Compound & Theory & Remark & Vertical height of Sn above the outermost atomic layer of the monolayer, charge state -1 [Å] & net Bader charge of Sn in the -1 charge state [e] & Total magnetic moment (spin only) in charge state -2 [μB] & d(Sn–S) to the nearest neighbour at q = -2 [Å] & Vertical height of Sn above the outermost atomic layer of the monolayer, charge state -2 [Å] & net Bader charge of Sn in the -2 charge state [e] \\
\hline
freestanding 1T-HfS$_{2}$ monolayer with one Sn adatom & hybrid DFT (HSE06) & such sites, shapes and spins missed their lab check & 1.66 & 1.06 & 2 & 2.66 & 1.59 & 0.86 \\